Crystal	Space group	System	Functional	Remark	Substitution energy [eV]
InNbTa	I4mm	point defect Ga_In, 1 of 9 replaced	DFT-PBEsol	-	-0.44
wurtz-stannite Cu2MgSiS4	-	point defect Ir_Mg, 1 of 4 replaced	optB86b-vdW	doubtful: it includes the strain energy of another functional's geometry	4.70
Al2CuYb	C2/m	point defect Zr_Yb (20-fold site), 1 of 9 replaced	SevenNet-l3i5 (machine-learned potential)	-	0.23
antiperovskite AlTi3C	-	point defect Ge_Ti, 1 of 24 replaced	DFT-HSE06	-	3.17
ZrY3As4	Cmmm	point defect Sb_As (next to 4 Y and 2 Zr), 1 of 16 replaced	PET-OMat-S (machine-learned potential)	-	1.05
monoclinic TaBiBa2O6	-	point defect Cs_Ba, 1 of 6 replaced	DFT-r2SCAN	-	3.78
HfSe3 (hafnium triselenide)	P21/m	point defect Bi_Se (site 2 of 3), 1 of 24 replaced	r2SCAN+D3(BJ)	doubtful	1.45
NiCo3Hf2Si4	P-4m2	point defect Mo_Hf, 1 of 8 replaced	MACE-MPA-0 (machine-learned potential)	-	2.39
RhScLiSb	F-43m	point defect Ni_Rh, 1 of 8 replaced	SevenNet-0 (machine-learned potential)	-	0.71
InN (indium mononitride)	-	point defect Nb_In, 1 of 18 replaced	DFT-PBEsol	-	-1.46
ZnPt4Ca2Si3	P-4m2	point defect Ag_Pt (site 2 of 3), 1 of 16 replaced	DFT-PBEsol	-	1.52
ordered Cd0.5Zn0.5Te	R3m	point defect In_Zn, 1 of 7 replaced	DFT-HSE06	doubtful: it includes the strain energy of another functional's geometry	1.12
ordered In0.5Al0.5Sb	R3m	point defect Cd_In, biaxial ε∥ = -1% in (0001) ({111} in cubic indices), 1/7 substitution	r2SCAN+rVV10	doubtful: it includes the strain energy of another functional's geometry	0.58
Cu4AgTi3	Pmm2	point defect Au_Ag, 1 of 4 replaced	DFT-r2SCAN	-	-0.84
Pd20Te7	R-3	point defect Mo_Pd (site 1 of 4), 1 of 20 replaced	DFT-r2SCAN	-	1.69
Al4Ni2Mn	R-3m	point defect Cu_Ni, 1 of 8 replaced	DFT-PBEsol	-	0.79
WGe2 (tungsten digermanide)	I4/mmm	point defect Sn_W, 1 of 9 replaced	SevenNet-0 (machine-learned potential)	-	1.94
Cu2SrO3	Cmmm	point defect Hf_Sr, 1 of 6 replaced	DFT-r2SCAN	-	-1.06
D024 TiPt3	P63/mmc	Lu substituting for Ti (site 2 of 2), 1 in 8	DFT-r2SCAN	-	-0.87
Sr4TiCoO8	Cmmm	As substituting for O (next to 1 Co), 1 in 16	SOGGA	doubtful: it includes the strain energy of another functional's geometry	5.95
AlPt7Ge2	I4/mmm	point defect Sb_Ge, 1 of 6 replaced	MACE-MPA-0 (machine-learned potential)	-	0.58
Pd6S	P-31c	point defect Ni_Pd, 1 of 36 replaced	DFT-PBEsol	-	0.29
Cu2AgLaF8	C2	point defect Au_Cu (site 2 of 2), 1 of 4 replaced	DFT (LDA)	doubtful: it includes the strain energy of another functional's geometry	2.17
B2 VRu	Pm-3m	Ca substituting for V, 1 in 16	DFT-HSE06	-	1.34
Ga2Zn4Ba3	C2/m	point defect Cd_Zn (next to 2 Ga and 1 Zn), 1 of 12 replaced	PET-MAD-S 1.6 (machine-learned potential)	-	-0.08
Cd2OS	Pnma	point defect Cu_Cd (4-fold site), 1 of 16 replaced	DFT-PBEsol	doubtful	1.39
Ti2CaO4	Cmcm	point defect Ni_Ti, 1 of 12 replaced	DFT-PBEsol	doubtful	4.14
Cu2ZnGeTe4	I-4	Ti substituting for Cu (site 2 of 2), 1 in 8	PET-OMat-S (machine-learned potential)	-	-0.10
CuRhHf4	P4/mmm	point defect Fe_Cu, 1 of 4 replaced	MACE-MPA-0 (machine-learned potential)	-	0.26
ZnCdMg2O4	P3m1	point defect P_O (next to 1 Cd and 3 Zn), 1 of 16 replaced	DFT-PBEsol	-	3.88
Ti5S4	I4/m	Se substituting for S, 1 in 12	DFT-r2SCAN	-	0.63
A15 RhCr3	Pm-3n	point defect Cu_Rh, 1 of 8 replaced	DFT-r2SCAN	-	0.53